DFT results

HfSiO4 (space group I41/amd), B on Si's site, charge -1, D2d symmetry | RPBE at r2SCAN's lattice | ⟨d(B–O)⟩ over 4 O neighbors of the defect B: 1.509 Å